Computed values

1. thermal ALD growth of Ir on Ir(111) from alternating pulses of [Ir(Me-amd)(CO)2] and HCOOH, doses: 10 Pa for 2 s then 100 Pa for 10 s, with 5 s purges, Me-amd: N,N'-dimethylacetamidinate: a mean-field microkinetic model on RPBE//rev-vdW-DF2 (worse than guessing on published processes) (remark: this model missed its lab check; the model has no sink for the precursor's carbon, so any that stays limits growth; unlimited, CVD-like growth from an endless supply of gas, with solid C favoured; not yet steady) net number of Ir atoms deposited per unit area per cycle at 400 °C 0.18 atoms/nm²
2. thermal ALD growth of IrSi on the Si-terminated IrSi(011) surface (indexed with b < a < c) from sequential pulses of Ir(acac)(CO)2 and then SiH2Cl2, doses: 10 Pa for 2 s then 100 Pa for 10 s, with 5 s purges, acac: acetylacetonate: a mean-field microkinetic model on rev-vdW-DF2 (worse than guessing on published processes) (remark: this model missed its lab check; growth from the precursor alone may be false; the precursor already loosens a ligand as it lands; the model has no sink for the precursor's carbon, so any that stays limits growth; some by-products' volatility is assumed; saturation is unsure, as dense layers rebuild the surface; no growth of IrSi, with solid SiO2 favoured; that may be false, as this functional puts deposition too far uphill) net number of Ir atoms deposited per unit area per cycle at 200 °C 0.050 atoms/nm²